First-principles data

the strontium calcium lanthanum telluride Sr2Ca3LaTe6 in No. 12 was studied in r2SCAN+rVV10, where its plasma energy ħω_p equals 2.29 eV, its v_F,rms equals 5.36 ×10⁵ m/s, its ρ_0λ product equals 51.5 ×10⁻¹⁶ Ω m², its min. plasma freq. equals 1.97 eV, its ω_p,max equals 2.52 eV and its resistivity × MFP along the best axis equals 44.6 ×10⁻¹⁶ Ω m².

IrPdCuGa in F-43m was studied in DFT-r2SCAN, where its 5d-projected electron count per Ir site in the occupied bands equals 8.2, its band center ε_5d − E_F of occupied Ir states equals -2.51 eV, its 4d-projected electron count per Pd site in the occupied bands equals 9.3, its band center ε_4d − E_F of occupied Pd states equals -3.39 eV, its 3d-projected electron count per Cu site in the occupied bands equals 9.7 and its band center ε_3d − E_F of occupied Cu states equals -2.50 eV.

Rh2IrPt intermetallic in No. 123 was studied in DFT-r2SCAN, where its perceptual lightness L* equals 91, its colour parameter a* equals -1, its CIELAB b* (+ yellow, − blue) equals 2 and its chroma in the CIE L*a*b* colour space equals 2.

Within DFT-r2SCAN, the aluminum tantalum sulfide AlTa4S8 in No. 194 is found to have an EFG V_zz (Al) of -0.81 ×10²¹ V/m², an asymmetry parameter of the electric field gradient at Al of 0.00, an absolute value of the nuclear quadrupole coupling constant of aluminum of 2.87 MHz and a frequency of the uppermost Al NQR line of 0.861 MHz.

Within DFT-r2SCAN, Ti3Rh2 intermetallic in No. 123 is found to have an interband part of Im ε(ω) at a photon energy of 3 eV of 20 and an interband part of Im ε(ω) at a photon energy of 5 eV of 12.

the calcium silver bismuth selenide CaAgBiSe3 in No. 11 was studied in r2SCAN + SOC, where its spin splitting of the valence band equals 0.00 meV, its linear spin-splitting coefficient for holes equals 0.00 eV Å, its CB spin splitting equals 0.00 meV and its spin-splitting parameter α of the conduction band equals 0.00 eV Å.

Within DFT-r2SCAN, the cesium lanthanum uranium oxide Cs2LaU3O12 in No. 166 is found to have a net spin moment with SOC of 0.00 μB per formula unit.

Within DFT-r2SCAN, LaTaRu intermetallic in No. 129 is found to have a formation energy from the elements of -0.2 eV atom⁻¹.

rock-salt TbTe was studied in r2SCAN+rVV10, where its average Bader charge of Tb equals 1.53 e and its average Bader charge of Te equals -1.53 e.

SrPtCu intermetallic in No. 74 was studied in DFT-r2SCAN, where its single-crystal elastic constant C44 equals 38.7 GPa, its single-crystal elastic constant C55 equals 46.4 GPa and its single-crystal elastic constant C66 equals 29.3 GPa.

the nickel aluminum phosphide Ni5AlP in No. 123 was studied in DFT-r2SCAN, where its d_NN(Ni–P) equals 2.21 Å, its d_NN(Ni–Al) equals 2.51 Å and its minimum Ni–Ni interatomic distance equals 2.51 Å.

Within r2SCAN + SOC, the strontium zinc hafnium sulfide Sr2ZnHfS5 in No. 36 is found to have a spin splitting of the valence band of 0.00 meV, a linear spin-splitting coefficient for holes of 0.06 eV Å and a CB spin splitting of 0.00 meV.